Calculated properties

Crystal & Space group & Method & Remark & E$_{form}$ [eV atom⁻¹] & experimental value \\
\hline
CrFrS$_{2}$ & R$\bar{3}$m, rhombohedral & MS2 & - & -1.02 & - \\
AlAu & P2$_{1}$/m, monoclinic & PET-MAD-S 1.6 (machine-learned potential) & doubtful: it relaxed to a cell whose proportions differ from the given one's by over 8% & -0.40 & AlAu (phase not stated): formation enthalpy = -18.5 kcal/mol (298 K) \\
U2N3 & P-3m1 & OFR2 & - & -1.63 & U2N3 (Ia-3): formation enthalpy = -169.4 kcal/mol (298 K, dissociation pressure) \\
In$_{2}$NiLu$_{6}$ & P$\bar{6}$2m, hexagonal & PET-OMat-S (machine-learned potential) & - & -0.35 & - \\
Al2Te3 & I41md & PET-MAD-S 1.6+D3(BJ) (machine-learned potential) & - & -0.51 & Al2Te3 (phase not stated): formation enthalpy = -78 kcal/mol (298 K, combustion microbomb calorimetry) \\
Al$_{4}$AgPt$_{2}$Ir & Pmmm, orthorhombic & LDA & doubtful: it includes the strain energy of another functional's geometry & -0.72 & - \\
Zn$_{2}$PbO$_{3}$ & Immm, orthorhombic & PBEsol & - & -1.22 & - \\
Ag$_{8}$Fe & I4/mmm, tetragonal & OFR2 & doubtful: it includes the strain energy of another functional's geometry & 0.15 & - \\
MoPt2S6 & C2/m & rev-vdW-DF2 & - & -0.46 & - \\
Ag$_{2}$BaGeS$_{3}$Se & P2$_{1}$, monoclinic & PET-OMat-S (machine-learned potential) & - & -0.77 & - \\
Cu$_{4}$Ni$_{3}$Rh & I4/mmm, tetragonal & r²SCAN & doubtful & 0.09 & - \\
SnW$_{2}$Hf & P2$_{1}$/m, monoclinic & PET-OMat-S (machine-learned potential) & - & 0.03 & - \\
BeSiAs$_{2}$ & Amm2, orthorhombic & PBEsol & - & -0.13 & - \\
HfSr$_{2}$S$_{4}$ & Pbam, orthorhombic & r²SCAN & - & -2.19 & - \\
Y$_{2}$TeS & P6$_{3}$/mmc, hexagonal & r²SCAN & - & -1.98 & - \\
Ni$_{9}$Co$_{2}$Rh & P4/mmm, tetragonal & r²SCAN & - & 0.01 & - \\
Cd$_{2}$Mg$_{2}$Se$_{3}$Te & C2, monoclinic & WC & - & -0.79 & - \\
Cu$_{5}$Ge & R32, rhombohedral & r²SCAN-L & doubtful: it includes the strain energy of another functional's geometry & 0.03 & - \\
Al$_{2}$La$_{6}$O & Fm$\bar{3}$m, cubic & PBEsol & - & -0.74 & - \\
NiHfGe & Pnma, orthorhombic & PBEsol & - & -0.81 & - \\
BaSbAsO$_{6}$ & P$\bar{3}$1m, trigonal & OFR2 & - & -1.85 & - \\
C$_{6}$H$_{5}$BrN$_{2}$ & P$\bar{1}$, triclinic & HSE06+D3(BJ) & doubtful: the cell isn't fully relaxed & -0.03 & - \\
TiV2NiSi2 & R-3m & MS1 & doubtful: it includes the strain energy of another functional's geometry & 0.00 & - \\
Ga$_{2}$CuPS$_{2}$ & I$\bar{4}$m2, tetragonal & PET-MAD-S 1.6 (machine-learned potential) & - & -0.65 & - \\